1. V2HfSi (Fm-3m), neutral Hf_{V}, 32-atom supercell, elemental reference states: PBE (remark: doubtful: it includes the strain energy of another functional's geometry) formation energy 1.3 eV
2. ZrNiAl-type YPdAl(10-10) slab, 18.6-Å-thick slab: PBE mean distance to the nearest neighbour 2.758 Å, distance between the film's outermost nuclei 17.22 Å, shortest distance between two atoms 2.633 Å
3. TiPtSiGe(100) slab (Pmn2_1), 3.6-Å-thick slab: PET-OMAD-S (machine-learned potential) surface energy 1.4 J/m2
4. Ga2In3As5 (R3m), (11-20) surface, 6.3 Å film: PBEsol ionization potential 5.0 eV
5. ZrSn3Se3S5 (P1): LDA volume 23 Å³/atom
6. ZrHfTi2N4 (C2/m): r²SCAN (remark: doubtful: it includes the strain energy of another functional's geometry) formation energy -1.9 eV/atom
7. Li2BaCaH6 (Fm-3m): PBEsol transverse speed of sound in a polycrystal 4.013 km/s, elastic Debye temperature 590.8 K
8. ordered WGe0.5Si1.5 (Fdd2), As_{Si} (next to 3 Ge, 2 Si and 5 W), 1 out of 12: LDA lattice constant a 6.459 Å, lattice constant b 6.453 Å, lattice constant c 15.81 Å, mean distance from the doped site to its 10 nearest neighbours 2.666 Å, change in volume per atom 0.968 %
9. ordered WS1.5Te0.5 (Pmn2_1), two-dimensional (2D) nanosheet, number of layers: 1: PBE+D3(BJ) cleavage energy 0.6 J/m2
10. AgZn3(11-20) slab (P-6m2), 5.7-Å-thick slab: PBE mean distance to the nearest neighbour 2.535 Å, distance between the film's outermost nuclei 4.423 Å, shortest distance between two atoms 2.480 Å
11. NaLi6Sc (R-3m): PBEsol lattice constant a 4.988 Å, lattice constant c 24.71 Å
12. ordered Ge0.7Si0.3 (R3m), neutral Ge_{Si} (site 3 of 3), 40-atom simulation cell, Ge-rich chemical potentials: revPBE (remark: doubtful: it includes the strain energy of another functional's geometry) formation energy 0.2 eV
13. ordered SnS0.5Se1.5 (Pm), two-dimensional (2D) nanosheet, 2 ML: HSE06 calculated band gap 1.3 eV
14. ordered Hf0.5Ti0.5Si(010) slab (Pmc2_1), 15.4-Å-thick slab: PBE work function 3.9 eV
15. TiBrCl3 (P1): r²SCAN (remark: doubtful: it includes the strain energy of another functional's geometry) energy of mixing from TiCl4 and TiBr4 in the C2/c structure 2.261 meV/atom
16. ZrSnGeSiO8 (I-4): rigid-ion Morse (force field) shear modulus (Hill average) 87.80 GPa, Young's modulus (Hill average) 232.1 GPa, elastic constant C11 423.8 GPa, elastic constant C12 247.7 GPa, elastic constant C13 111.6 GPa, elastic constant C33 273.1 GPa